DFT results

Y2NiN2 (space group I4/mmm) / DFT-r2SCAN / density of states within about 0.2 eV of the Fermi level 0.175 states/eV per atom
V3Ru (space group Cmcm), (001)-oriented surface, 4.2 Å thin film / r²SCAN+SOC / density of states within about 0.2 eV of the Fermi level 1.397 states/eV per atom
HfNb2Ga2 (space group P4/mbm), (100)-oriented surface, 17.5 Å thin film / DFT-PBEsol / density of states within about 0.2 eV of the Fermi level 0.867 states/eV per atom
L10 VPt / r²SCAN+D3(BJ)-ATM / density of states within about 0.2 eV of the Fermi level 0.609 states/eV per atom / mean Fermi velocity 5.017 10⁵ m/s
Zr2ZnC, (001) film, about 9 Å thick (on the ordered crystal's own axes), with Li for the outermost Zn / DFT-r2SCAN / density of states within about 0.2 eV of the Fermi level 0.782 states/eV per atom
Ag5Al3 (space group C2/m), (100)-oriented surface, 4.6 Å thin film / DFT-PBEsol / density of states within about 0.2 eV of the Fermi level 0.365 states/eV per atom
Hf2VN3 (space group P-3m1) / DFT-HSE06 (remark: doubtful) / density of states within about 0.2 eV of the Fermi level 0.352 states/eV per atom
Pt8Ag (space group P-31m), (0001)-oriented surface, 6.8 Å thin film / DFT-HSE06 / density of states within about 0.2 eV of the Fermi level 1.061 states/eV per atom
CrNi5 (space group P4/mmm), (101)-oriented surface, 9.5 Å thin film / DFT-r2SCAN (remark: doubtful) / density of states within about 0.2 eV of the Fermi level 1.041 states/eV per atom / spin polarisation near the Fermi level -44.68 % / largest spin moment on one atom 2.878 μB
BaRu2O6 (space group Pbam), (010)-oriented surface, 10.1 Å thin film / DFT-PBEsol / density of states within about 0.2 eV of the Fermi level 0.737 states/eV per atom
Mg4Ag5Zn (space group P4/mmm), (110) surface, 4.6 Å film / DFT-HSE06 / density of states within about 0.2 eV of the Fermi level 0.411 states/eV per atom
La3Rh2NiSn3 (space group P-62m) / DFT-HSE06 / density of states within about 0.2 eV of the Fermi level 0.426 states/eV per atom
Zr2TiTe6 (space group C2/m), atomically thin sheet, 1L nanosheet / HSE06+D3(BJ) / density of states within about 0.2 eV of the Fermi level 0.229 states/eV per atom
CaMgGa3 (space group I-4m2), (100)-oriented surface, 8.5 Å thin film / DFT-r2SCAN (remark: doubtful) / density of states within about 0.2 eV of the Fermi level 0.356 states/eV per atom
Ba6O5F (space group C2/m), (010)-oriented surface, 17.4 Å thin film / r²SCAN+D3(BJ) / density of states within about 0.2 eV of the Fermi level 0.279 states/eV per atom
AuAg4In (space group Cmmm), (010)-oriented surface, 12.5 Å thin film / DFT (LDA) (remark: doubtful) / density of states within about 0.2 eV of the Fermi level 0.258 states/eV per atom